Formula  Space group  Case  Functional  Work function Φ [eV]
Ga$_{2}$PAs  C2/m  (001)-oriented surface, film thickness 20.0 Å  PBE+D3(BJ)  4.49